Calculated properties

| Formula | Symmetry | Method | Calculated difference between the direct and fundamental band gaps (GLLB-SC) [eV] |
|---|---|---|---|
| orthorhombic TlTeF$_{5}$ | Pnma, #62 | GLLB-SC | 0.33 |